| Crystal | Space group | System | Method | Result |
|---|---|---|---|---|
| tetragonal La2O2Zn | I4/mmm | neutral oxygen-site vacancy (V(O)), 25-atom cell, from the pure elements | r2SCAN | formation energy E_f 6.19 eV |
| orthorhombic Ge2HfNi4Si2Zr2 | Immm | - | GAM | near-Fermi-level density of states (DOS, window half-width ≈ 0.4 eV) 0.443 states/eV per atom; Zr3Ni4Ge2Si2–Hf3Ni4Ge2Si2 mixing energy (Immm endmembers as reference) 13.95 meV atom⁻¹ |